Task: estimate the r2SCAN meta-GGA result for an O vacancy with added 2 F near the interface of amorphous Al2O3 on amorphous InGaZn4O7 (1.0 Å into the amorphous InGaZn4O7 from interface 1) (remark: one site in one model; a lower structure may be missing; not checked against measurements).
Answer: dissociation energy into 2 separate interstitial F atoms 7.0 Å into amorphous InGaZn4O7 (positive if bound), Fermi level at the valence band maximum of amorphous InGaZn4O7 0.75 eV, energy gained by binding 2 separate interstitial F atoms from 7.0 Å into a-InGaZn4O7 (positive if bound), E_F at the middle of the a-InGaZn4O7 band gap 0.75 eV and E_bind (>0 if bound) with respect to 2 separate F_i at 7.0 Å inside a-InGaZn4O7, E_F at the a-InGaZn4O7 conduction-band minimum 0.75 eV